Computed values

- PdAs2Te2 [R-3m], spin-orbit: if heavy: Eliashberg theory (on r²SCAN's linear response, with PBEsol's spin-orbit correction) Tc (isotropic Migdal–Eliashberg) 3.7 K, Tc (anisotropic Eliashberg, r2SCAN, any SOC correction included) 4.0 K, electron-phonon coupling strength 0.74, α²F-weighted log-average phonon energy from r2SCAN, including any correction for SOC 11.1 meV, linear specific heat coefficient γel (r2SCAN, incl. any SOC correction) 9.80 mJ/(mol K²), clean-limit London penetration depth (r2SCAN, with any spin-orbit correction) 72 nm
- NbGe [Pnma], spin-orbit: if heavy: isotropic Eliashberg theory in r²SCAN Tc (isotropic Migdal–Eliashberg) 11.9 K
- antiperovskite Ni3ZnN, spin-orbit: if heavy: isotropic Eliashberg theory in r²SCAN Tc (isotropic Migdal–Eliashberg) 10.0 K; vs expt.: superconducting temperature 3 K (cubic anti-perovskite)
- Sr4CdSi7 [P-6m2], spin-orbit: if heavy: isotropic Eliashberg theory in r²SCAN Tc (isotropic Migdal–Eliashberg) 7.9 K
- MgAgSn [F-43m], spin-orbit: if heavy: Eliashberg theory (on r²SCAN's linear response, with PBEsol's spin-orbit correction) Tc (isotropic Migdal–Eliashberg) 0.0 K, Tc (anisotropic Eliashberg, r2SCAN, any SOC correction included) 0.0 K, electron-phonon coupling strength 0.33, α²F-weighted log-average phonon energy from r2SCAN, including any correction for SOC 12.0 meV, linear specific heat coefficient γel (r2SCAN, incl. any SOC correction) 3.21 mJ/(mol K²), r2SCAN λ⟨ω²⟩ with spin-orbit correction where applied 80 meV²
- ScZrNi4B4C2 [P4mm], spin-orbit: if heavy: isotropic Eliashberg theory in r²SCAN Tc (isotropic Migdal–Eliashberg) 6.3 K
- ScNb3N3 [Pm-3m], spin-orbit: if heavy: isotropic Eliashberg theory in r²SCAN Tc (isotropic Migdal–Eliashberg) 1.7 K
- Co2NiGe6 [P-3m1], spin-orbit: if heavy: isotropic Eliashberg theory in r²SCAN Tc (isotropic Migdal–Eliashberg) 0.2 K
- ScZr2 [Immm], spin-orbit: if heavy: isotropic Eliashberg theory in r²SCAN Tc (isotropic Migdal–Eliashberg) 8.6 K
- LiMgB2 [R3m], spin-orbit: if heavy: isotropic Eliashberg theory in r²SCAN Tc (isotropic Migdal–Eliashberg) 9.3 K
- ZrAsTe [P4/nmm]: isotropic Eliashberg theory in r²SCAN (remark: relaxed again to a c axis 7% longer than its try's) Tc (isotropic Migdal–Eliashberg) 0.0 K
- RhTe2 [Pa-3], spin-orbit: if heavy: Eliashberg theory (on r²SCAN's linear response, with PBEsol's spin-orbit correction) Tc (isotropic Migdal–Eliashberg) 3.8 K, Tc (anisotropic Eliashberg, r2SCAN, any SOC correction included) 4.7 K, electron-phonon coupling strength 0.72, α²F-weighted log-average phonon energy from r2SCAN, including any correction for SOC 12.3 meV, linear specific heat coefficient γel (r2SCAN, incl. any SOC correction) 7.97 mJ/(mol K²), clean-limit London penetration depth (r2SCAN, with any spin-orbit correction) 68 nm; vs expt.: superconducting temperature 1.51 K (C2)